Simulation summary

When NH₂ on Cp-precovered Ir(111) (1.2 Cp/nm²) (slab cell with a surface area of 1.61 nm²) is calculated with optB88-vdW//rev-vdW-DF2 (remark: the same calculation in rev-vdW-DF2 missed its lab check on clean surfaces; the clean surface's cell may differ in width), the ΔE_ads relative to the clean surface (positive = weaker adsorption) is 0.17 eV.
We ran rev-vdW-DF2 on HCOO adsorbed on Mo(110) precovered with 1.1 PhMe per nm² (slab cell with a surface area of 1.75 nm²) (remark: this method missed its lab check on clean surfaces; the clean surface's cell may differ in width) and found that its ΔE_ads relative to the clean surface (positive = weaker adsorption) is -0.05 eV.
We ran RPBE//rev-vdW-DF2 on CH₂OH* on hfac-precovered Ru(0001) (1.3 hfac/nm²) (1.59 nm² cell, hfac: hexafluoroacetylacetonate) (remark: the same calculation in rev-vdW-DF2 missed its lab check on clean surfaces; the clean surface's cell may differ in width) and found that its ΔE_ads relative to the clean surface (positive = weaker adsorption) is -0.22 eV.
When CH₃O(ads) on Rh(111) with an initial acetylacetonate coverage of 1.9 per nm² (1.57 nm² cell, acac: acetylacetonate) is calculated with rev-vdW-DF2 (remark: this method missed its lab check on clean surfaces; the clean surface's cell may differ in width), the ΔE_ads relative to the clean surface (positive = weaker adsorption) is -0.02 eV.